Calculated properties

Compound	Space group	Case	Functional	Remark	Result
In$_2$O$_3$ in the amorphous state	-	O atom (bonded to 3 In at 2.10 to 2.17 Å), defect-free, quenched sample 7	HSE06 on r²SCAN geometries	such values missed their lab check; a learned potential made the glass	¹⁷O NMR quadrupolar coupling parameter C_Q 1.97 MHz
hydroxylated m-HfO$_2$($\bar{1}$11) surface with terminal OH, bridging OH and H$_2$O coverages of 2.3, 2.3 and 2.3 nm⁻²	-	O atom (bonded to Ru; accepting an H bond from O) of intact adsorbed RuO4, coverage 0.76 per nm²	r²SCAN+rVV10	a bond of the surface opens	O–Ru bond length 1.74 Å; acceptor···H separation in the H bond accepted from O–H 1.84 Å; z − z(top heavy atom of the adsorbate-free surface) 0.4 Å
single boron atom on the (111) face of platinum	-	-	transition-state theory on PBEsol with r²SCAN+rVV10's prefactor	the same calculation in r2SCAN+rVV10 missed its lab check on barriers	hopping rate per path in the easiest direction at 25 °C 19000 s⁻¹; hopping rate per path in the easiest direction at 100 °C 1.1e+06 s⁻¹; hopping rate per path in the easiest direction at 250 °C 1.1e+08 s⁻¹; hopping rate per path in the easiest direction at 400 °C 1.5e+09 s⁻¹
transition state in the aqueous cleavage of the Si-O bond of Si(CH2Cl)(CH3)2-OSiH3 (a cluster model of a silylated oxide or low-k film) by HF with H3O⁺	-	3 further explicit waters, etchant at 1 mol/L, its parts already together, direct path with no adduct; at this point: Si-F forms, Si-O breaks and 3 H transfers	ωB97M-V/SMD//B3LYP-D4	-	Si-O Wiberg bond order (bond to the leaving group) 0.47; IAO charge on the central Si atom 1.53 e; IAO charge on the leaving O -0.93 e; Wiberg bond index of the forming Si–F bond 0.27
uncovered (0001) face of cobalt	-	C atom (bonded to 3 F and C) of intact adsorbed CF3COOH, coverage 1.19 per nm²	r²SCAN ΔSCF on r²SCAN+rVV10 geometries	its lab check passed, but had no case like this	BE(C 1s) relative to the Fermi edge with single-line experimental calibration 291.42 eV
Pca2_1 Hf$_{0.5}$Zr$_{0.5}$O$_2$ (101) slab in vacuum (8 cation layers)	-	polar axis c, Hf and Zr in alternate planes, with 1 × (O added as a peroxide) on each face per 37 Å² cell	one-shot HSE06 on r²SCAN+rVV10 orbitals and geometries	not checked against measurements; includes the effect of the field from its faces' net charge; it may have no barrier to the lower form; only metastable	surface excess energy per unit area relative to the parent crystal and gaseous O$_2$ at 0 K, averaged over both sides 1.728 J/m²; energy above the monoclinic bulk (space group P21/c), with O$_2$ referenced to the free molecule at 0 K 562.2 meV per cation
α-cristobalite SiO$_2$(101) surface with a single-silanol density of 4.9 nm⁻²	-	reaction O-Si(OEt)3* + H2O → O-Si(OH)(OEt)2* + EtOH (co-reactant's ligand exchange; following O-H* + Si(OEt)4 → O-Si(OEt)3* + EtOH; the grafted Si is bonded to one O of the surface), 1.63 nm² cell	transition-state theory on ωB97M-V//r²SCAN+rVV10	r2SCAN+rVV10 missed its lab check on barriers; a higher saddle may lie on the way	log rate (base 10, s⁻¹ per free site) with the gas at 1 Torr as the initial state, at 100 °C -9.0; log rate (base 10, s⁻¹ per free site) with the gas at 1 Torr as the initial state, at 200 °C -7.0; log rate (base 10, s⁻¹ per free site) with the gas at 1 Torr as the initial state, at 300 °C -5.7; log rate (base 10, s⁻¹ per free site) with the gas at 1 Torr as the initial state, at 400 °C -4.8; log k (base 10, s⁻¹) referenced to the adsorbed state, T = 100 °C -6.3; log k (base 10, s⁻¹) referenced to the adsorbed state, T = 200 °C -2.6
PtAl2	Fm-3m	F trapped at a vacancy of Pt, F next to 2 Al	r²SCAN+rVV10 on rescaled r²SCAN geometries	not checked against measurements; the lowest interstitial has a host atom off its site, which may take a high barrier to reach; in the undisturbed crystal it would dissolve less, bind to vacancies more strongly and perhaps move faster	binding energy of interstitial fluorine to the vacancy excluding ZPE (positive for attraction) 1.77 eV; trapping energy of interstitial fluorine at the vacancy (positive if trapping is favourable, including r2SCAN zero-point energy) 1.77 eV